Simulation summary

We ran DFT-r2SCAN on Ag$_2$SbS$_3$ [Imm2] and found that its lowest zone-centre optic mode frequency (negative when imaginary) is 36.39 1/cm.